| Compound | System | Theory | Remark | Intrinsic rate constant at 25 °C with the molecule in place at the bond (log10 of the value in s⁻¹) | Reaction rate per bond at 25 °C in equilibrium with a gas reservoir at 1 bar (log10 of the value in s⁻¹) |
|---|---|---|---|---|---|
| SiO2 with an amorphous structure | reaction Si-O + HBr → Si-Br + H-O of one molecule with one Si-O bond, one site chosen for a low-lying TS, d(Si–O) = 1.64 Å, ∠Si–O–Si = 128°, 4 O on the attacked Si, 2 Si on the leaving O | transition-state theory on r2SCAN+rVV10 | not checked against measurements; a learned potential made the glass; may be several orders of magnitude too high; rough, as the saddle's unstable mode wasn't resolved; no tunnelling or back reaction | -4.4 | -6.3 |